Simulation summary

* BiSbSeTe2, two-dimensional (2D) nanosheet: r2SCAN meta-GGA theoretical Eg 0.94 eV
* Ag3AsSe3 (R3c): mBJ theoretical Eg 1.19 eV
* GaIn2AsSb2 (C2/m), C2 order with 50% unlike pairs: vdW-DF-cx theoretical Eg 0.00 eV
* GeSiC2 (P63mc), on the lattice of TiSiC2: DFT (PBEsol) theoretical Eg 1.81 eV